Calculated properties

Calculations on In4GaSb5 [Imm2] with PET-OMat-S (machine-learned potential) yield a shear modulus (VRH average) of 18.60 GPa, a modulus of elasticity (Hill average) of 48.23 GPa, a polycrystalline Poisson's ratio ν (Hill average) of 0.296, a theoretical Vickers hardness (Hv, empirical model) of 2.809 GPa, a longitudinal wave velocity of the polycrystalline aggregate of 3.459 km s⁻¹ and a transverse wave speed cT in a polycrystalline solid of 1.861 km s⁻¹.